Simulation summary

formula  space group  case  functional  result
CaIrIn2(010) slab  Cmcm  10.4 Å thick film  GAM  E_vac − EF 2.70 eV
LaYAl2  P4/mmm  Cd substitutional on Al, 1 out of 16  hybrid DFT (HSE06)  ΔE_sub 0.11 eV